Zr4MnGa3 (Pmm2); DFT-r2SCAN; formation enthalpy: -0.53 eV per atom
Mn6Co5Ga (Cmmm); DFT-r2SCAN; formation enthalpy: -0.19 eV per atom
VKS2 (No. 15); r²SCAN+rVV10; formation enthalpy: -1.28 eV per atom
C22H18 (No. 2); r²SCAN+rVV10; formation enthalpy: 0.28 eV per atom
BaMg3Ag2 (C2/m); DFT-r2SCAN; formation enthalpy: -0.17 eV per atom
FeSrOS (No. 11); DFT-r2SCAN; formation enthalpy: -1.73 eV per atom
MgSiS3 (P21/m); r²SCAN+rVV10; formation enthalpy: -1.06 eV per atom
Na2Np2VS6 (C2/m); DFT-r2SCAN; formation enthalpy: -1.69 eV per atom
GaNaK2Br4 (No. 10); r²SCAN+rVV10; formation enthalpy: -1.54 eV per atom
LaNb6Sn6 (Immm); DFT-r2SCAN; formation enthalpy: -0.35 eV per atom
Rh3Fe2 (No. 164); DFT-r2SCAN; formation enthalpy: -0.06 eV per atom
C9H11CdCl2NO6 (No. 2); r²SCAN+rVV10; formation enthalpy: -0.60 eV per atom
ZrHgCs2Se4 (No. 70); r²SCAN+rVV10; formation enthalpy: -1.26 eV per atom
Na3InP2O8 (No. 14); DFT-r2SCAN; formation enthalpy: -2.38 eV per atom
GaTa4C2S (No. 187); DFT-r2SCAN; formation enthalpy: -0.68 eV per atom
FeCoCs2Se4 (No. 70); r²SCAN+rVV10; formation enthalpy: -0.86 eV per atom
NbAgS3 (No. 2); r²SCAN+rVV10; formation enthalpy: -0.75 eV per atom
Cr3YSr2O8 (No. 123); r²SCAN+U; formation enthalpy: -2.83 eV per atom
Sn2InPt2RuY3 (No. 38); DFT-r2SCAN; formation enthalpy: -0.98 eV per atom
Ag2Cu4F9 (C2/c); DFT-r2SCAN; formation enthalpy: -1.52 eV per atom
Al5Mn2Nb (No. 139); DFT-r2SCAN; formation enthalpy: -0.37 eV per atom
Cu4Hf3Si2 (No. 189); DFT-r2SCAN; formation enthalpy: -0.53 eV per atom
GaCoNi2 (No. 139); DFT-r2SCAN; formation enthalpy: -0.18 eV per atom
CrKP2Se5S2 (No. 5); r²SCAN+rVV10; formation enthalpy: -0.57 eV per atom